When the reaction C6H6 → C6H5* + H* (by C-H scission) on bare W(110) slab (at a gas pressure of 10 Pa, in a 1.13 nm² simulation cell) is calculated with transition-state theory on rev-vdW-DF2//r²SCAN+rVV10 (remark: this method missed its lab check on sticking probabilities; assumes that the H is carried off), the log10 of the net rate per site in s⁻¹, ignoring competing reactions (150 °C) is 4.3, the log10 of the net rate per site in s⁻¹, ignoring competing reactions (250 °C) is 4.4, the log10 of the net rate per site in s⁻¹, ignoring competing reactions (350 °C) is 4.4 and the log10 of the net rate per site in s⁻¹, ignoring competing reactions (450 °C) is 4.3.
When pentakis(dimethylamido)tantalum adsorbed on amorphous SiO2 with 4.1 OH per nm² (1.45 nm² cell) is calculated with r²SCAN+rVV10 (remark: not checked against measurements; one patch of a glass that a learned potential made; the slab has a lower form), the molecular adsorption energy (negative if bound) is -1.24 eV.
When Mo(CO)6 adsorbed on a full inhibitor layer of benzotriazole (bound by benzotriazole + OH* → C6H4N3* + H2O; 3.6 per nm²) on amorphous Al₂O₃ with 7.2×10¹⁴ OH/cm² (at a gas pressure of 10 Pa, in a 1.11 nm² simulation cell) is calculated with transition-state theory on ωB97M-V//r²SCAN+rVV10 (remark: not checked against measurements; one patch of a glass that a learned potential made; the slab has a lower form; with estimated vibrations), the log10 of the equilibrium fractional coverage by the intact molecule, ignoring reactions (250 °C) is -6.9.
We ran a collision-limit estimate on ωB97M-V//PBE0-D3(BJ) on the gas-phase reaction Si(NMe2)3(OCH2CF3) → Si(NMe2)3 + OCH2CF3 (remark: not checked against measurements) and found that its log10 of an upper bound on the high-pressure rate constant in s⁻¹ (200 °C) is -36.7, its log10 of an upper bound on the high-pressure rate constant in s⁻¹ (300 °C) is -26.6 and its log10 of an upper bound on the high-pressure rate constant in s⁻¹ (400 °C) is -19.5.
When the reaction Si-H + CH3OH → Si-OCH3 + H2 of one molecule with one Si-H bond in a-SiN:H with 20 at.% H (Si₄₄N₆₂H₂₆ model) (for one typical Si–H bond of length 1.48 Å, with Si bound to 1 H and 3 N and the departing H bound to 1 Si) is calculated with transition-state theory on r²SCAN+rVV10 (remark: not checked against measurements; the glass is a bond-switching model; may be several orders of magnitude too high; no tunnelling or back reaction), the log10 of the rate constant in s⁻¹ (once the molecule is beside the bond, 25 °C) is -19.7 and the log10 of the rate per bond in s⁻¹ (in equilibrium with the gas at 1 bar, 25 °C) is -30.8.
When the gas-phase dissociation MoOBr4 → MoOBr3 + Br is calculated with CCSD(T)//ωB97X-D3(BJ) (remark: not checked against measurements; some of this molecule's thresholds have a large triples correction), the bond dissociation energy at 0 K is 1.32 eV.
When the reaction Co(hfac)* + Cl* + Hhfac(g) → Co(hfac)2* + HCl(g) at a top Co atom (originally bonded to 5 Cl) on CoCl₂(101̄4) facet (surface area of 1.49 nm² per cell) is calculated with RPBE//r²SCAN+rVV10 (remark: not checked against measurements; crowded by its periodic images), the reaction energy of the ligand's uptake is 1.09 eV.
We ran RPBE//r²SCAN+rVV10 on the reaction BH3(g) → BH2* + H* (dissociative adsorption; BH2 goes to the C atom and H to the Si atom) at two bonded surface atoms (bare Si and bare C) on otherwise H-covered 4H-SiC(112̄0) (A = 1.07 nm² per surface cell) (remark: not checked against measurements) and found that its reaction energy (from the separated reactants to the product) is -2.44 eV.
We ran r²SCAN+rVV10 on Y/Ta co-doped tetragonal Hf₀.₅Zr₀.₅O₂ (P42/nmc) with 3.12% Y and 3.12% Ta on the cation sites (zero external stress, random alloy modelled by one Hf₁₅Zr₁₅YTaO₆₄ SQS) (remark: this method missed its lab check; functionals disagree widely) and found that its mean static permittivity (at fixed strain) is 92.1, its lowest principal static permittivity (at fixed strain) is 18.3, its middle principal static permittivity (at fixed strain) is 103.0 and its highest principal static permittivity (at fixed strain) is 155.1.
When Sc in fcc Ir at the Σ = 11 symmetric tilt boundary, GB plane (113), rotation axis [11̄0] (Γ = 1/0.86 atoms/nm²) is calculated with DFT-r2SCAN (remark: only its sign was checked against measurements), the Rice-Wang change in the work of separation per solute atom (negative if embrittling) (solute at its most stable site on either fracture surface) is -0.66 eV and the change in the work of separation per area (solute at its most stable site on either fracture surface) is -0.12 J/m².
When the reaction La(PMe3)2* + 3 Cl* → La vacancy + LaCl3(PMe3)2(g) at a top La atom (originally bonded to 8 Cl) on LaCl₃(101̄0) facet (surface area of 1.96 nm² per cell) is calculated with ωB97M-V//r²SCAN+rVV10 (remark: not checked against measurements; a state may be metastable), the desorption energy of the etch product is 4.34 eV.
When the dissociation of adsorbed Si₂H₆ into adsorbed SiH₃SiH₂ and H on the Ni/Si-terminated NiSi(111) surface is calculated with harmonic transition-state theory on rev-vdW-DF2 (remark: this method missed its lab check on barriers; no saddle was found on the path), the log10 of the backward rate constant in s⁻¹ (300 °C, per site at unit coverages) is 1.4 and the log10 of the reaction probability per collision from the gas (300 °C) is -0.2.
We ran DFT-HSE06 on N-decorated O vacancy near the interface of amorphous SiO₂ on amorphous InGaZnO₄ (1.3 Å into the a-InGaZnO₄ from interface 1) (remark: one site in one model; this method missed its lab check) and found that its isotropic N-14 hyperfine coupling of the atom with the most spin (charge state 0) is 35.1 MHz.
We ran r²SCAN+rVV10 on SiH₄ on clean monoclinic WO₃(001) (non-dissociative adsorption, θ = 0.92 nm⁻²) (remark: at best metastable, as a reacted form is lower in r2SCAN+rVV10) and found that its net Bader charge on the adsorbate is 0.07 e and its vacuum level shift on adsorption is -0.37 eV.
When the reaction Hf-O + NH3 → Hf-NH2 + H-O of one molecule with one Hf-O bond in non-crystalline HfSiO₄ (avg. over 3 typical bond sites) is calculated with r²SCAN on r²SCAN+rVV10 geometries (remark: barely checked against measurements; a learned potential made the glass; probably about 0.2 eV too low, to judge by coupled cluster on molecules; the search is unsure in glasses with a metal; at some sites the attacked bond doesn't fully break), the transition-state energy (relative to the free gas and the empty glass) is 1.66 eV.
When the unimolecular decomposition of MoBr₂(CO)₂(g) to MoBr(CO)₂(g) and Br(g) is calculated with ωB97M-V//ωB97X-D3(BJ) (remark: not checked against measurements; a ground state's spin is unsure), the bond dissociation energy at 0 K is 3.33 eV.
When the gas-phase reaction PH2Et → PH3 + C2H4 is calculated with ωB97M(2)//PBE0-D3(BJ) (remark: not checked against measurements), the activation enthalpy at 298 K (one step) is 303.1 kJ/mol.
We ran ωB97M-V/C-PCM//B3LYP-D4 on the aqueous cleavage of the Si-Ge bond of SiH2(OH)-Ge(GeH3)3 (a cluster model of SiGe) by HF2⁻ (3 further explicit waters, etchant at 1 mol/L, associative path) (remark: this method missed its lab check; ωB97M-V's barriers for Ge and SiGe are far above those from measured etch rates) and found that its Gibbs energy barrier at 25 °C (largest rise from the reactants or any minimum reached first) is 59.5 kJ/mol and its log10 of the Eyring rate per bond in s⁻¹ (25 °C, 1 mol/L of etchant) is 2.4.
When an F atom (in ClF; bonded to Cl; accepting an H bond from O) of reacted ClF3 (split into ClF2O (with O from the slab, on In) and F (on In)) on a-InGaZnO₄ with OH coverage of 6.9 nm⁻² (surface coverage 0.86 nm⁻²) is calculated with HSE06 ΔSCF on r²SCAN+rVV10 geometries (remark: not checked against measurements; one small patch, and a learned potential made the glass; the surface is metastable, as it has a lower form; other products may be lower; less sure, as electrons probably drifted into a level that the hole pulls down), the core-level F 1s binding-energy shift (relative to F bonded to Cl in gaseous ClF3, the mean over its unlike such atoms) is -3.78 eV.
When chlorine interstitial (Cl_i) in amorphous Ga-Zn oxide with Ga:Zn = 2:1 (charge -1, as a chloride ion, with Cl bonded to Ga at 2.29 Å, Ga at 2.60 Å) is calculated with DFT-r2SCAN (remark: a learned potential made the glass), the highest harmonic wavenumber of the defect's atoms, with the host held is 257 cm-1 and the Bader charge of that Cl is -0.64 e.
We ran LC-ωPBE-D3(BJ)/SMD//B3LYP-D4 on the NH₃-induced splitting of the Si–N bond in a water-solvated silicon nitride cluster (Si(OH)₃-NHSiH₃) (explicit solvation by 3 further H2O, 1 mol dm⁻³ etchant, by an associative mechanism) (remark: this method missed its lab check; ωB97M-V's Si-N barriers are far below those from measured etch rates) and found that its Gibbs energy barrier at 25 °C (largest rise from the reactants or any minimum reached first) is 85.3 kJ/mol and its log10 of the Eyring rate per bond in s⁻¹ (25 °C, 1 mol/L of etchant) is -2.2.
When the initial uptake of Mo(C6H6)2 after the inhibitor aniline (100 Pa; a layer with a one-molecule gap in each cell wherever it stays) on uncovered W(110) vs. NH₂/NH-terminated amorphous Si₃N₄ (4.3 and 4.3 per nm² respectively) (10 Pa precursor partial pressure) is calculated with transition-state theory on r²SCAN+rVV10 (no better than guessing on published processes) (remark: this method missed its lab check on sticking probabilities; first steps on ideal surfaces, not a film's selectivity; one patch of a glass that a learned potential made; the limits are for a further step that takes 1 s or no time; the slab has a lower form; this approach missed its lab check on selectivity; uptake on Si3N4 may be too low; uptake on W(110) may be too high), the lower limit of log10 of the uptake rate on W(110) over that on Si3N4 (150 °C) is 16.8, the lower limit of log10 of the uptake rate on W(110) over that on Si3N4 (250 °C) is 14.5, the lower limit of log10 of the uptake rate on W(110) over that on Si3N4 (350 °C) is 13.0, the upper limit of log10 of the uptake rate on W(110) over that on Si3N4 (150 °C) is 20.4, the upper limit of log10 of the uptake rate on W(110) over that on Si3N4 (250 °C) is 17.4 and the upper limit of log10 of the uptake rate on W(110) over that on Si3N4 (350 °C) is 15.2.
When layer-ordered wurtzite AlN with Sc on 50% of cation sites, filling one basal plane after the next adjacent one (homogeneous ferroelectric switching via the layered hexagonal (h-BN-like) state, Al₂₄Sc₂₄N₄₈ supercell, zero external stress) is calculated with DFT-PBEsol (remark: the same calculation in r2SCAN+rVV10 missed its lab check; real films switch at far lower fields), the intrinsic coercive field from the path's steepest slope (forward) is 10.4 MV/cm and the intrinsic coercive field from the path's steepest slope (backward) is 10.3 MV/cm.
We ran DFT-r2SCAN on the N self-interstitial neighboring Si on the Al site in w-aluminium nitride (defect charge of 0) (remark: such values missed their lab check, which had only other elements) and found that its initial-state Al 2p binding-energy shift from the perfect crystal (mean over 2 atoms 3.7 Å from the defect's centre) is 0.17 eV.
We ran LC-ωPBE-D3(BJ)/SMD//B3LYP-D4 on the aqueous cleavage of the Ge-Ge bond of Ge(GeH3)2(OH)-GeH3 (a cluster model of germanium) by water (3 further explicit waters, in pure water, direct path with no adduct) (remark: this method missed its lab check) and found that its Gibbs energy of the reactant complex relative to the separated reactants (25 °C) is 12.1 kJ/mol, its Gibbs energy of the intermediate relative to the separated reactants (with the bond broken and a new group on the center, 25 °C) is 142.1 kJ/mol and its Gibbs energy of the product complex relative to the separated reactants (25 °C) is 15.3 kJ/mol.
We ran r²SCAN+rVV10 on a Br atom (in Br3Hf; bonded to Hf) of reacted HfBr4 (split into Br3Hf (on N) and Br (on Si)) on amorphous Si3N4 with 4.3 NH2 and 4.3 NH per nm² (coverage 0.86 per nm²) (remark: one small patch, and a learned potential made the glass; the surface is metastable, as it has a lower form; other products may be lower) and found that its bond length Br-Hf is 2.54 Å and its height above the adsorbate-free surface's top heavy atom is 2.3 Å.
When the reaction MoO2(CH3C(O)CHC(CH2)O)(acac)* → MoO2(acac)* + CH3C(O)CHC(CH2)O* on Mo(111) (acac: acetylacetonate) is calculated with r²SCAN+rVV10//rev-vdW-DF2 (remark: this method puts whole depositions too far uphill), the reaction energy (each species adsorbed separately) is -0.51 eV.
We ran LAK on r²SCAN geometries on an O atom (bonded to 1 In and 3 Zn; 3.20 Å from the defect) at an O vacancy (charge +2; the missing O was bonded to 4 Zn; nearest metals Zn at 2.0 Å, Zn at 2.1 Å, Zn at 2.2 Å, Zn at 2.8 Å and Zn at 3.3 Å) in amorphous InGaZnO_x (In/Ga/Zn molar ratio 1/1/4) (remark: such values missed their lab check; a learned potential made the glass) and found that its quadrupole coupling C_Q of ¹⁷O is 3.83 MHz.
We ran ωB97M-V//ωB97X-D3(BJ) on the gas-phase dissociative electron attachment e⁻ + Y(vinyl)Cl2 → YCl2⁻ + C2H3 (remark: not checked against measurements) and found that its thermochemical threshold energy at 0 K is 2.00 eV.
When breakdown of CH₂NH already adsorbed on copper (111) into CH₂* and NH* is calculated with rev-vdW-DF2, the C-N distance in the transition state (breaking bond) is 2.08 Å, the magnitude of the transition state's imaginary frequency (rigid slab) is 393 cm-1, the net Bader charge on the adsorbate in the transition state is -0.89 e and the zero-point correction to the forward barrier is -0.13 eV.
When Mn on Co's site at the prismatic ⟨a⟩ edge dislocation in Co [P63/mmc] (Burgers vector 1/3⟨11-20⟩, line along [0001], glide plane (1-100), one defect per 8.2 Å of line) is calculated with RPBE (remark: the guest's moment changes sign between sites or methods), the Hirshfeld moment of Mn (at the core) is 3.44 μB.
We ran r²SCAN+rVV10 on an unsupported 8-cation-layer HfO₂ (1̄01) slab cleaved from the monoclinic P21/c phase (with 1 adsorbed HF per face in a 35 Å² surface unit cell) (remark: not checked against measurements; sensitive to the arrangement of H; the k-mesh can miss a band edge) and found that its ionisation energy (mean of both faces) is 7.69 eV, its electron affinity (mean of both faces) is 2.99 eV and its computed band gap (counting any surface states) is 4.70 eV.